Crystal; Case; Theory; Remark; Minimum Pt-Mo distance between adsorbate Pt and surface Mo [angstrom]; Minimum C-Mo distance between adsorbate C and surface Mo [angstrom]; Minimum H-Mo distance between adsorbate H and surface Mo [angstrom]; Largest Δd(Pt-C) on adsorption [angstrom]; Largest Δd(C-H) on adsorption [angstrom]; Maximum change in C–C bond length upon adsorption [angstrom]
Pt(MeCp)Me3 adsorbed on bare Mo(110); coverage 0.89 per nm², intact; r²SCAN+rVV10; partly dissociated, with a bond stretched by over 18%; 2.66; 2.29; 2.02; 2.044; 0.076; 0.033